| Crystal | Space group | Functional | Remark | Result | experiment |
|---|---|---|---|---|---|
| Rb3MnH5 | I4/mcm | r2SCAN and HSE06 | - | electronic permittivity 2.85; ionic permittivity 5.19; refractive index 1.69; birefringence 0.016; reflectance below the gap 0.066; electronic polarisability 17.2 Å³ per formula unit | - |
| Mg3Al2Se6 | R3 | HSE | - | electronic permittivity 4.61; refractive index 2.15; birefringence 0.016; reflectance below the gap 0.133; electronic polarisability 37.4 Å³ per formula unit | - |
| Be3Mn4Ge3O12Se | P-43n | r2SCAN+U and HSE06 | - | electronic permittivity 3.19; ionic permittivity 3.78; refractive index 1.78; birefringence 0.000; reflectance below the gap 0.079; electronic polarisability 31.1 Å³ per formula unit | - |
| Sr2MnTeO6 | I4/m | HSE | - | electronic permittivity 3.84; refractive index 1.96; birefringence 0.035; reflectance below the gap 0.105; electronic polarisability 15.1 Å³ per formula unit | - |
| Sr2ZnIrO6 | I4/m | HSE | - | electronic permittivity 5.58; refractive index 2.36; birefringence 0.017; reflectance below the gap 0.164; electronic polarisability 17.8 Å³ per formula unit | - |
| SrAl4O7 (strontium dialuminate) | Pmn2_1 | r²SCAN | - | electronic permittivity 2.67; ionic permittivity 8.58; refractive index 1.63; birefringence 0.010; reflectance below the gap 0.058; electronic polarisability 13.6 Å³ per formula unit | SrAl4O7 (C2/c): refractive index 1.614 (at 589 nm, least principal value) |
| BiRuF6 | R-3 | HSE | - | electronic permittivity 2.92; refractive index 1.71; birefringence 0.046; reflectance below the gap 0.068; electronic polarisability 11.2 Å³ per formula unit | - |
| K2S3O6 (potassium trithionate) | Pnma | r²SCAN | - | electronic permittivity 2.42; ionic permittivity 3.14; refractive index 1.56; birefringence 0.107; reflectance below the gap 0.047; electronic polarisability 14.8 Å³ per formula unit | refractive index 1.4934 (K5_1 type, at 589 nm, least principal value) |
| Ca2Si5N8 | Cc | r²SCAN | - | electronic permittivity 4.06; ionic permittivity 6.77; refractive index 2.01; birefringence 0.024; reflectance below the gap 0.113; electronic polarisability 21.7 Å³ per formula unit | - |
| Mn3Cr2Si3O12 garnet | - | HSE | - | electronic permittivity 3.64; refractive index 1.91; birefringence 0.000; reflectance below the gap 0.098; electronic polarisability 22.8 Å³ per formula unit | - |
| Ho(TeO3)Cl | Pnma | r²SCAN | - | electronic permittivity 3.41; ionic permittivity 6.15; refractive index 1.85; birefringence 0.088; reflectance below the gap 0.088; electronic polarisability 12.3 Å³ per formula unit | - |
| Cd4ZnS5 | R3m | r²SCAN | - | electronic permittivity 5.51; ionic permittivity 3.71; refractive index 2.35; birefringence 0.016; reflectance below the gap 0.162; electronic polarisability 34.7 Å³ per formula unit | - |
| MnSc2CrO6 | P2_1/c | HSE | - | electronic permittivity 4.89; refractive index 2.21; birefringence 0.165; reflectance below the gap 0.142; electronic polarisability 13.9 Å³ per formula unit | - |
| monoclinic Cu2SiS3 | Cc | HSE | - | electronic permittivity 6.69; refractive index 2.59; birefringence 0.043; reflectance below the gap 0.196; electronic polarisability 16.3 Å³ per formula unit | - |
| brannerite-type zinc metavanadate | C2/m | r²SCAN | - | electronic permittivity 5.31; ionic permittivity 13.6; refractive index 2.30; birefringence 0.269; reflectance below the gap 0.156; electronic polarisability 14.1 Å³ per formula unit | - |
| AgTi4(PO4)6 | P-1 | HSE | - | electronic permittivity 3.82; refractive index 1.95; birefringence 0.230; reflectance below the gap 0.104; electronic polarisability 52.0 Å³ per formula unit | - |
| Ca2BiSbO6 | R3 | HSE | - | electronic permittivity 4.24; refractive index 2.06; birefringence 0.012; reflectance below the gap 0.120; electronic polarisability 17.6 Å³ per formula unit | - |
| MnC4N6 (manganese(II) dicyanamide) | P4_2/mnm | HSE | - | electronic permittivity 2.58; refractive index 1.61; birefringence 0.425; reflectance below the gap 0.054; electronic polarisability 15.0 Å³ per formula unit | - |
| MgV4O10 | P-1 | HSE | - | electronic permittivity 3.68; refractive index 1.92; birefringence 0.325; reflectance below the gap 0.099; electronic polarisability 22.8 Å³ per formula unit | - |
| cubic zirconium oxysulfide | - | r²SCAN | - | electronic permittivity 7.01; ionic permittivity 9.94; refractive index 2.65; birefringence 0.000; reflectance below the gap 0.204; electronic polarisability 7.46 Å³ per formula unit | - |
| HgZnS2 | Pmn2_1 | r²SCAN | - | electronic permittivity 6.89; ionic permittivity 6.66; refractive index 2.62; birefringence 0.079; reflectance below the gap 0.201; electronic polarisability 14.3 Å³ per formula unit | - |
| alpha-magnesium sesquicarbide | - | HSE | - | electronic permittivity 5.09; refractive index 2.26; birefringence 0.719; reflectance below the gap 0.149; electronic polarisability 8.62 Å³ per formula unit | - |
| CuGaF5 | Immm | r2SCAN and HSE06 | has imaginary modes | electronic permittivity 2.22; refractive index 1.49; birefringence 0.038; reflectance below the gap 0.039; electronic polarisability 5.92 Å³ per formula unit; highest polar longitudinal frequency 731 cm-1 | - |
| Li2SnS3 | C2/c | r²SCAN | - | electronic permittivity 6.05; ionic permittivity 15.0; refractive index 2.46; birefringence 0.187; reflectance below the gap 0.178; electronic polarisability 16.4 Å³ per formula unit | - |